Simulation summary

| Formula | Space group | System | Method | V/N [A^3/atom] |
|---|---|---|---|---|
| AlGaIn2S6 | P-6m2, #187 | P = 2 GPa | MACE-MPA-0 (machine-learned potential) | 20.7 |
| PbSrHfTiO6 | F-43m | - | WC | 12.9 |